We ran DFT-r2SCAN on Co6PtGe4 (space group #156) (+3% biaxial (0001) strain at constant perpendicular cell length) and found that its net magnetic moment is 0.69 μB per atom.

We ran MACE-MPA-0+D3(BJ) (machine-learned potential) on Sr3TiSiO7 (space group #107) and found that its volume is 12.1 Å³ per atom.

We ran DFT (LDA) on W5Ta (space group #123) and found that its calculated band gap is 0.00 eV.

When Cs2CdSi (space group Cmcm) (on the lattice of Cs2ZnSi) is calculated with DFT-HSE06, the calculated band gap is 0.60 eV.

We ran DFT-PBEsol on TiZr2Ru4Ge2Si2 (space group Immm) and found that its density of states within about 0.4 eV of the Fermi level is 0.665 states/eV per atom, its shear modulus (Hill average) is 76.02 GPa, its Young's modulus (Hill average) is 202.0 GPa, its Poisson's ratio (Hill average) is 0.328, its longitudinal speed of sound in a polycrystal is 6.041 km/s and its transverse speed of sound in a polycrystal is 3.054 km/s.

We ran DFT-HSE06 on Ag2CuSiSTe3 (space group Cm) and found that its density of states within about 0.2 eV of the Fermi level is 0.215 states/eV per atom.

When CoPt2Pd (space group #123) is calculated with DFT-PBEsol, the density of states within about 0.2 eV of the Fermi level is 1.079 states/eV per atom, the mean Fermi velocity is 3.811 10⁵ m/s, the spin polarisation near the Fermi level is -25.27 %, the shear modulus (Hill average) is 101.5 GPa, the Young's modulus (Hill average) is 267.9 GPa and the elastic constant C11 is 437.9 GPa.

When Sc4SbS3 (space group #25) is calculated with DFT-HSE06, the calculated band gap is 0.00 eV.

When Mg7Se5Te2 (space group #160) is calculated with DFT-HSE06, the calculated band gap is 2.45 eV.

When Sr3Cu2Zn2As4 (space group P-3m1) is calculated with DFT-PBEsol, the density of states within about 0.4 eV of the Fermi level is 0.103 states/eV per atom.

When La3CuHfSe7 (space group #173) is calculated with PET-OMat-S (machine-learned potential), the formation energy is -1.60 eV per atom.

When Ba2Au2Zn (space group #12) (+1.6% (001) biaxial strain) is calculated with PET-OMAD-S (machine-learned potential), the volume is 29.6 Å³ per atom.

We ran DFT (LDA) on Ta2W3Pb (space group Cmmm) and found that its density of states within about 0.2 eV of the Fermi level is 0.610 states/eV per atom.

When Nb4GaC3 (space group #194) (+0.8% (0001) biaxial strain) is calculated with PET-MAD-S 1.6 (machine-learned potential), the energy relative to the unstrained cell is 1.654 meV/atom and the mean in-plane stress, positive in tension is 2.540 GPa.

When NbRuFeIn (space group #216) (+3% (001) biaxial strain) is calculated with DFT-PBEsol, the density of states within about 0.2 eV of the Fermi level is 0.306 states/eV per atom, the mean Fermi velocity is 1.987 10⁵ m/s, the energy relative to the unstrained cell is 28.40 meV/atom and the mean in-plane stress, positive in tension is 9.955 GPa.

When Ru4AgGa5 (space group #123) is calculated with DFT-PBEsol, the formation energy is -0.25 eV per atom.